Calculated properties

Task: estimate the MACE-MPA-0 (machine-learned potential) result for PbSnZr2Sr2Ba2O12 (space group P-4m2, tetragonal) (remark: doubtful: the cell and its end members may not have kept one structure).
Answer: ΔE_mix vs. P42/mmc BaSrZrSnO6 and P42/mmc BaSrZrPbO6 2.496 meV per atom